Calculated properties

When a surface Mo atom (bonded to O and 10 Mo, and to C of the adsorbate; 1.0 Å below the adsorbate-free surface's top heavy atom) beside reacted ZnEt2 (split into C2H5Zn (on Mo) and C2H5 (on Mo)) on 0.5 ML O(3-fold hollow)/Mo(110)-(2×1) (surface coverage 0.89 nm⁻²) is calculated with r²SCAN ΔSCF on r²SCAN+rVV10 geometries (remark: its lab check passed, but had no case like this; other products may be lower), the Mo 3d5/2 binding energy (referenced to the Fermi level, calibrated to one measured line) is 228.15 eV, the Mo 3d5/2 relative binding energy (substrate line set to zero) is 0.25 eV, the ΔBE_initial(Mo 3d5/2) vs. substrate peak is 0.30 eV and the screening component of the substrate-referenced molybdenum 3d5/2 binding-energy shift is -0.05 eV.
When Al(CH3)F* → Al(CH3)* + F* on Rh(211) is calculated with harmonic transition-state theory on optB88-vdW//rev-vdW-DF2 (remark: the same calculation in rev-vdW-DF2 missed its lab check on barriers), the log10 of the forward rate constant in s⁻¹ at 200 °C is 5.2, the log10 of the forward rate constant in s⁻¹ at 300 °C is 6.6, the log10 of the forward rate constant in s⁻¹ at 400 °C is 7.6 and the log₁₀(k_−1/s⁻¹), reverse step, per site with θ = 1 for each reacting adsorbate, T = 300 °C is 9.8.
When the reaction HfCl4 → HfCl3* + Cl* (opening one of the surface's Si-N bonds) on a-Si3N4 with 4.3 F/nm² and 4.3 NH/nm² (in-plane cell area 1.16 nm², pressure of the gas 10 Pa) is calculated with transition-state theory on r²SCAN+rVV10 (remark: this method missed its lab check on sticking probabilities; its edge-sharing tetrahedra may be unusually reactive; one patch of a glass that a learned potential made; the product can fall back, so it assumes a further step that takes 1 s; the saddle covers only part of the step; the slab has a lower form; with estimated vibrations), the log₁₀ of the net reaction rate per surface site (s⁻¹) at 150 °C, side reactions ignored is -8.8, the log₁₀ of the net reaction rate per surface site (s⁻¹) at 250 °C, side reactions ignored is -9.8, the log₁₀ of the net reaction rate per surface site (s⁻¹) at 350 °C, side reactions ignored is -10.5 and the log₁₀ of the net reaction rate per surface site (s⁻¹) at 450 °C, side reactions ignored is -11.0.
When Pt on Rh(111) in pseudomorphic registry is calculated with PBEsol (remark: the same calculation in r2SCAN+rVV10 missed its lab check on wetting; the program warned about an electronic state), the Eb per atom at 1 ML vs. free atoms (positive = bound) is 6.79 eV.
We ran r²SCAN (VASP) on Pb_Si at the (4,1) SF on (0001) in hexagonal SiC (P6_3mc, #186) (4H, Zhdanov symbol read toward the Si-face, q = 0, referenced to its hexagonal site in bulk) (remark: not checked against measurements) and found that its E_site at d = 0.3 Å from the fault center (cation-face side, cubic layer) is 0.054 eV, its relative energy of the site in a cubic-stacked layer 2.2 Å from the fault centre towards the anion-terminated face is 0.050 eV, its E_site at d = 2.8 Å from the fault center (cation-face side, hexagonal layer) is 0.001 eV, its relative energy of the site in a cubic-stacked layer 4.7 Å from the fault centre towards the anion-terminated face is 0.084 eV and its relative energy of the site in a cubic-stacked layer 9.8 Å from the fault centre towards the anion-terminated face is 0.094 eV.
When BN(CH3)2 on W(110) is calculated with r²SCAN+rVV10//rev-vdW-DF2 (remark: the same calculation in rev-vdW-DF2 missed its lab check), the ΔEf [BH3(g)/NH3(g)/CH4(g)/H2(g) reference] is -1.16 eV.
We ran r2SCAN on Mo at the Σ5 (310)[001] symmetric tilt grain boundary in fcc Cu (substituting for Cu, 2.47 solute atoms per nm²) and found that its shortest Mo–Cu interatomic distance is 2.64 Å, its net atomic charge of the Mo solute from Bader analysis is 0.68 e and its dilation normal to the GB plane relative to the clean GB is 0.05 Å.
When an O vacancy near the interface of amorphous HfO2 on monolayer MoS2 (2.1 Å into the amorphous HfO2 from interface 1, at a site bonded to 3 Hf) is calculated with HSE06+D3(BJ) (remark: one site in one model; shallow levels aren't counted; a lower structure may be missing), the stable charge state q for all Fermi levels in the gap of the MoS2 monolayer is 2 e.